Cu4CaSr3O8 (Pmmm), (010)-oriented surface, outermost layer a half layer of Cu4O4, subsurface Sr3CaO4 / r²SCAN / Cu magnetic moment (topmost sites, within atomic spheres) 0.40 μ_B
NiAs-type TiSb (P63/mmc), (0001) surface, ending in half a plane of Ti over Sb / r²SCAN / Ti magnetic moment (topmost sites, within atomic spheres) 1.18 μ_B
La2TiVO6 (P21/c), (010) surface, ending in O over O and La / r2SCAN+U / V magnetic moment (topmost sites, within atomic spheres) 2.04 μ_B
RuCaO4 (Pbcn), (111)-oriented surface, outermost layer a half layer of O, subsurface O, a half layer of O and 2 O / r²SCAN / Ru magnetic moment (topmost sites, within atomic spheres) 0.78 μ_B
Ni5Co (C2/m), (001)-oriented surface, outermost layer a half layer of Ni, subsurface Ni, Ni and Co / r²SCAN / Ni magnetic moment (topmost sites, within atomic spheres) 0.87 μ_B / Co magnetic moment (topmost sites, within atomic spheres) 2.03 μ_B
CrCuCaS3 (P21/m), (10-1)-oriented surface, outermost layer Ca, subsurface S / r²SCAN / Cr magnetic moment (topmost sites, within atomic spheres) 2.74 μ_B
orthorhombic MnFeP (Pnma), (100) surface, ending in Mn over Fe / r²SCAN / Mn magnetic moment (topmost sites, within atomic spheres) 3.43 μ_B / Fe magnetic moment (topmost sites, within atomic spheres) 2.04 μ_B
La3MnGa5O14 (P321), (10-10) surface, ending in O over La / r2SCAN+U / Mn magnetic moment (topmost sites, within atomic spheres) 2.59 μ_B